Computed values

| compound | case | theory | remark | result |
|---|---|---|---|---|
| gas-phase abstraction Cu(P(CH3)3)(acac) + Cl → Cu(CH3C(O)CHC(CH2)O)(P(CH3)3) + HCl | acac: acetylacetonate | ωB97M-V//ωB97X-D3(BJ) | this method missed its lab check on activation energies | ΔH‡ (298 K, doublet path, vs. separated reactants) -19.1 kJ/mol |
| the gas-phase ligand exchange Ti(CH3)Cl3 + SiH2Cl2 → TiHCl3 + SiHCl2CH3 | - | r2SCAN-D4//ωB97X-D3(BJ) | not checked against measurements | activation enthalpy at 298 K relative to the separated reactants on the singlet surface 92.6 kJ/mol |
| gas-phase ligand exchange between GaH2F and SiH4 to form GaH3 and SiH3F | - | PBE0-D3(BJ)//ωB97X-D3(BJ) | not checked against measurements | activation enthalpy at 298 K relative to the separated reactants on the singlet surface 15.8 kJ/mol |
| gas-phase protolysis Cu(dmap)2 + CH3CH(CH3)OH → Cu(CH3CH(CH3)O)(dmap) + Hdmap | Hdmap: 1-dimethylamino-2-propanol, dmap: 1-dimethylamino-2-propoxide | PBE0-D3(BJ)//ωB97X-D3(BJ) | the same calculation in ωB97M-V missed its lab check on activation energies; the saddle lies below the separated products | ΔH‡ (298 K, doublet path, vs. separated reactants) -13.5 kJ/mol |
| formation of RhH(O)(CO)3 and N2 from RhH(CO)3 and N2O by gas-phase O-atom transfer | - | PBE0-D3(BJ)//ωB97X-D3(BJ) | the same calculation in ωB97M-V missed its lab check on activation energies; part of the path wasn't followed, so the barrier may be higher; a far lower saddle may exist | activation enthalpy at 298 K relative to the separated reactants on the singlet surface 213.7 kJ/mol |
| gas-phase protolysis MoCp2Cl2 + CH3OH → Mo(CH3O)Cp2Cl + HCl | - | PBE0-D3(BJ)//ωB97X-D3(BJ) | the same calculation in ωB97M-V missed its lab check on activation energies | activation enthalpy at 298 K relative to the separated reactants on the singlet surface 93.8 kJ/mol |
| gas-phase ligand exchange Ir(acac)3 + AlH3 → IrH(acac)2 + AlH2(acac) | acac: acetylacetonate | ωB97M-V//ωB97X-D3(BJ) | not checked against measurements; part of the path wasn't followed, so the barrier may be higher; a far lower saddle may exist | activation enthalpy at 298 K relative to the separated reactants on the singlet surface -58.7 kJ/mol |
| vapor-phase conversion of Ru(C6H6) into RuH(C6H6)Br via HBr oxidative addition | - | PW6B95-D3(BJ)//ωB97X-D3(BJ) (ωB97X-V for some structures) | the same calculation in ωB97M-V missed its lab check on activation energies; spin-contaminated | activation enthalpy at 298 K relative to the separated reactants on the singlet surface -17.5 kJ/mol |
| the gas-phase ligand exchange RhCl3 + Si(CH3)3(N(CH3)2) → Rh(N(CH3)2)Cl2 + SiCl(CH3)3 | - | PW6B95-D3(BJ)//ωB97X-D3(BJ) | not checked against measurements; a ground state's spin is unsure | activation enthalpy at 298 K relative to the separated reactants on the triplet surface -49.7 kJ/mol |
| Ru(OH)Cl3 + H2O → Ru(OH)2Cl2 + HCl (gas-phase protonolysis) | - | r2SCAN-D4//ωB97X-D3(BJ) | the same calculation in ωB97M-V missed its lab check on activation energies; the saddle lies below the separated products | activation enthalpy at 298 K relative to the separated reactants on the singlet surface -9.8 kJ/mol |
| (MeCp)Rh(chd) + CH3OH gas-phase protolysis to Rh(CH3O)(chd) + MeCpH | MeCpH: 1-methylcyclopentadiene, chd: 1,3-cyclohexadiene | PBE0-D3(BJ)//ωB97X-D3(BJ) | the same calculation in ωB97M-V missed its lab check on activation energies; the saddle lies below the separated products | activation enthalpy at 298 K relative to the separated reactants on the singlet surface 122.8 kJ/mol |
| gas-phase protolytic ligand exchange between AlH(CH3)2 and (CH3)3CNH2 forming Al((CH3)3CNH)(CH3)2 and H2 | - | r2SCAN-D4//ωB97X-D3(BJ) | the same calculation in ωB97M-V missed its lab check on activation energies | activation enthalpy at 298 K relative to the separated reactants on the singlet surface -21.1 kJ/mol |
| gas-phase abstraction Cu(P(CH3)3)(acac) + O → Cu(CH3C(O)CHC(CH2)O)(P(CH3)3) + OH | acac: acetylacetonate | ωB97M-V//ωB97X-D3(BJ) | this method missed its lab check on activation energies; the saddle lies below the separated products | activation enthalpy at 298 K relative to the separated reactants on the triplet surface -36.2 kJ/mol |
| gas-phase protolysis Mo(CH2CHCH2)Cp(CO)2 + (CH3)2NNH2 → Mo(CH3N(CH3)NH)Cp(CO)2 + CH3CHCH2 | - | ωB97M-V//ωB97X-D3(BJ) | this method missed its lab check on activation energies | activation enthalpy at 298 K relative to the separated reactants on the singlet surface 118.9 kJ/mol |
| the gas-phase abstraction SiH(N(CH3)2)3 + CH3 → SiH(N(CH2)(CH3))(N(CH3)2)2 + CH4 | - | PW6B95-D3(BJ)//ωB97X-D3(BJ) | the same calculation in ωB97M-V missed its lab check on activation energies | ΔH‡ (298 K, doublet path, vs. separated reactants) 17.7 kJ/mol |
| gas-phase oxidative addition Rh(MeCp) + CH3OH → RhH(CH3O)(MeCp) | - | ωB97M-V//ωB97X-D3(BJ) | this method missed its lab check on activation energies | activation enthalpy at 298 K relative to the separated reactants on the singlet surface 10.9 kJ/mol |
| B(CH3)3 + N2H4 → B(CH3)2(NHNH2) + CH4 (gas-phase protonolysis) | - | PW6B95-D3(BJ)//ωB97X-D3(BJ) | the same calculation in ωB97M-V missed its lab check on activation energies | activation enthalpy at 298 K relative to the separated reactants on the singlet surface 82.5 kJ/mol |
| the gas-phase protolysis TaH3Cp2 + PH3 → TaH2(PH2)Cp2 + H2 | - | PW6B95-D3(BJ)//ωB97X-D3(BJ) | the same calculation in ωB97M-V missed its lab check on activation energies | activation enthalpy at 298 K relative to the separated reactants on the singlet surface 152.8 kJ/mol |
| MoCl5 + CH3CH2OH → Mo(CH3CH2O)Cl4 + HCl (gas-phase protonolysis) | - | ωB97M-V//ωB97X-D3(BJ) | this method missed its lab check on activation energies | ΔH‡ (298 K, doublet path, vs. separated reactants) -6.3 kJ/mol |
| gas-phase protolytic ligand exchange between HfI4 and (CH3)3CNH2 forming Hf((CH3)3CNH)I3 and HI | - | r2SCAN-D4//ωB97X-D3(BJ) | the same calculation in ωB97M-V missed its lab check on activation energies | activation enthalpy at 298 K relative to the separated reactants on the singlet surface 48.4 kJ/mol |
| MoCl4 + H2O2 → Mo(OOH)Cl3 + HCl (gas-phase protonolysis) | - | PBE0-D3(BJ)//ωB97X-D3(BJ) | the same calculation in ωB97M-V missed its lab check on activation energies | activation enthalpy at 298 K relative to the separated reactants on the triplet surface 1.9 kJ/mol |
| the gas-phase abstraction Al(C2H5)3 + CF3 → Al(C2H4)(C2H5)2 + CHF3 | - | PW6B95-D3(BJ)//ωB97X-D3(BJ) | the same calculation in ωB97M-V missed its lab check on activation energies | ΔH‡ (298 K, doublet path, vs. separated reactants) 5.7 kJ/mol |
| Sn(CH3)3Cl + HCl → Sn(CH3)2Cl2 + CH4 (gas-phase protonolysis) | - | r2SCAN-D4//ωB97X-D3(BJ) | the same calculation in ωB97M-V missed its lab check on activation energies | activation enthalpy at 298 K relative to the separated reactants on the singlet surface 58.3 kJ/mol |
| gas-phase reaction SiCl2(CH3)(N(CH3)2) + HCl → SiCl3N(CH3)2 + CH4 | - | r2SCAN-D4//ωB97X-D3(BJ) | the same calculation in ωB97M-V missed its lab check on activation energies | activation enthalpy at 298 K relative to the separated reactants on the singlet surface 170.8 kJ/mol |